Calculated properties

Task: estimate the LC-ωPBE-D3(BJ)/SMD//B3LYP-D4 result for the aqueous hydrolysis of the Si-O bond of SiF₃-OSi(NH₂)₃ (SiON cluster model) assisted by H₃PO₄ (1 M etchant, 3 more waters treated explicitly, associative channel) (remark: this method missed its lab check; no saddle was found, so a constrained structure stands in for it).
Answer: Gibbs energy of the first transition state relative to the separated reactants (Si-O forms, 25 °C) 6.3 kJ/mol

Task: estimate the ωB97M-V/SMD//B3LYP-D4 result for the aqueous oxidation of the Si-Si bond of SiH(OSiH3)(SiH3)-SiH3 (a cluster model of silicon's native oxide) by H2O2 (explicit solvation by 3 extra waters, 1 molar etchant, oxidation in more than one elementary step) (remark: this method missed its lab check; in ωB97M-V/SMD it lies below a neighboring minimum, so is no barrier from that side).
Answer: Gibbs energy of the first transition state relative to the separated reactants (Si-O forms and 2 H transfers, 25 °C) 72.9 kJ/mol